First-principles data

## NaBaBO3 (C2/m), neutral V_Ba center, 48-atom cell
r²SCAN results
total magnetic moment per cell: 2 Bohr magnetons
maximum spin magnetic moment on a single atom: 0.150 Bohr magnetons

## FeRh4 (I4/mmm), neutral N_i center, 25-atom cell
HSEsol results
remark: not the ground state
total magnetic moment per cell: 19.47 Bohr magnetons
maximum spin magnetic moment on a single atom: 3.603 Bohr magnetons

## Cd2HgZn3S6 (P3m1), As substituting for S (next to 1 Hg and 3 Zn), 1 in 18
HSE results
remark: doubtful: a missing or small moment may come from starting with too little spin, or none
total magnetic moment per cell: 0.000 Bohr magnetons
maximum spin magnetic moment on a single atom: 0.000 Bohr magnetons

## LiLuS2 (R-3m), P substituting for S, 1 in 14
TASK results
total magnetic moment per cell: 0.997 Bohr magnetons
maximum spin magnetic moment on a single atom: 0.333 Bohr magnetons

## CuSiO3 (Pmma), P substituting for Si, 12.5% P
rev-vdW-DF2 results
remark: not the ground state
total magnetic moment per cell: 7 Bohr magnetons
maximum spin magnetic moment on a single atom: 0.600 Bohr magnetons

## AgRhGeS4 (Imma), P_S center (next to 1 Ag, 1 Ge and 2 Rh), 1 in 16
r2SCAN+D3(BJ)-ATM results
remark: doubtful
total magnetic moment per cell: 0.483 Bohr magnetons
maximum spin magnetic moment on a single atom: 0.089 Bohr magnetons

## In4Al3P4As3 (Cm), Ge_P center (site 3 of 4), 1 in 12
r2SCAN+rVV10 results
remark: doubtful
total magnetic moment per cell: 0.182 Bohr magnetons
maximum spin magnetic moment on a single atom: 0.019 Bohr magnetons

## Cu2SiTe3 (Cc), I substituting for Te (site 3 of 3), 1 in 18
GGA-PBEsol results
remark: doubtful
total magnetic moment per cell: 0.445 Bohr magnetons
maximum spin magnetic moment on a single atom: 0.083 Bohr magnetons

## Ba2ScBiO6 (Fm-3m), Hf_Bi center, 1 in 4
GGA-PBEsol results
remark: doubtful
total magnetic moment per cell: 0.242 Bohr magnetons
maximum spin magnetic moment on a single atom: 0.018 Bohr magnetons

## rutile germanium oxide, Cu_Ge center, 1 in 8
GGA-PBEsol results
remark: doubtful: the moment doesn't fit the electron count, so bands are partly filled on this k-mesh
total magnetic moment per cell: 0.531 Bohr magnetons
maximum spin magnetic moment on a single atom: 0.247 Bohr magnetons

## UAsS (I4/mmm), neutral V_As center, 30-atom cell
rVV10 results
remark: doubtful
total magnetic moment per cell: 21.35 Bohr magnetons

## LaGe2TaO8 (I-4), In_Ge center (site 1 of 2), 1 in 4
GGA-PBEsol results
total magnetic moment per cell: 1 Bohr magnetons
maximum spin magnetic moment on a single atom: 0.459 Bohr magnetons

## Rb2NaInI4 (P2/m), Te substituting for I (next to 2 In, 1 Na and 3 Rb), 1 in 16
N12 results
total magnetic moment per cell: 1.002 Bohr magnetons
maximum spin magnetic moment on a single atom: 0.180 Bohr magnetons

## alpha-strontium metasilicate, Mn_Si center (site 2 of 2), 1 in 6
GGA-PBEsol results
total magnetic moment per cell: 3 Bohr magnetons
maximum spin magnetic moment on a single atom: 2.247 Bohr magnetons

## hexagonal graphite (carbon), Co_C center (site 1 of 2), 2.08% Co
HSE results
remark: doubtful
total magnetic moment per cell: 0.500 Bohr magnetons
maximum spin magnetic moment on a single atom: 0.067 Bohr magnetons

## beta-magnesium molybdate, Na_Mg center (site 1 of 2), 1 in 8
r2SCAN+rVV10 results
total magnetic moment per cell: 1 Bohr magnetons
maximum spin magnetic moment on a single atom: 0.386 Bohr magnetons

## Cr2TaNbC4 (R-3m), W_Nb center, 1 in 4
AM05 results
remark: doubtful: the cells may differ in a second way, such as a distortion that only some of them made, so their differences needn't come from the stated change
total magnetic moment per cell: 12.07 Bohr magnetons

## La2GeI2 (R-3m), P substituting for Ge, 1 in 7
r2SCAN+D3(BJ)-ATM results
remark: doubtful
total magnetic moment per cell: 0.458 Bohr magnetons
maximum spin magnetic moment on a single atom: 0.014 Bohr magnetons

## rock-salt ZnO (Fm-3m), Fe substituting for Zn, 1 in 16
r²SCAN results
remark: doubtful: the moment doesn't fit the electron count, so bands are partly filled on this k-mesh
total magnetic moment per cell: 4.406 Bohr magnetons
maximum spin magnetic moment on a single atom: 3.744 Bohr magnetons

## ZnIn3AsSe4 (P1), Hf_In center (site 2 of 3), 1 in 12
r²SCAN results
remark: doubtful: the moment doesn't fit the electron count, so bands are partly filled on this k-mesh
total magnetic moment per cell: 0.889 Bohr magnetons
maximum spin magnetic moment on a single atom: 0.326 Bohr magnetons

## Ta2VO6 (P42/mnm), Te_Ta center, 1 in 8
mTASK results
remark: not the ground state
total magnetic moment per cell: 11 Bohr magnetons
maximum spin magnetic moment on a single atom: 2.568 Bohr magnetons

## monoclinic zinc tungstate, Ir_Zn center, 1 in 4
N12 results
remark: doubtful
total magnetic moment per cell: 0.004 Bohr magnetons
maximum spin magnetic moment on a single atom: 0.001 Bohr magnetons

## Ba3HfSn2O9 (P-3m1), In_Sn center, 1 in 6
r2SCAN+D3(BJ) results
remark: doubtful
total magnetic moment per cell: 1 Bohr magnetons

## Mg2FeTaO6 (R3), Ru substituting for Fe, 1 in 4
SOGGA results
remark: not the ground state
total magnetic moment per cell: 16 Bohr magnetons
maximum spin magnetic moment on a single atom: 3.935 Bohr magnetons